Calculated properties

- BN (space group F-43m), Co on B's site, charge -1, spin 3/2, about Td symmetry, nucleus: Co with 4 N at 1.82 Å, part of the defect and with the most spin: r2SCAN on HSE06 geometries (remark: transition-metal guests' couplings missed their lab check; the orbital term is left out, and may be large; in a test radical the isotropic part was over 25% off the all-electron value) isotropic ⁵⁹Co hyperfine coupling a -75.6 MHz, axial ⁵⁹Co hyperfine coupling b (A∥ = a + 2b) 0.00 MHz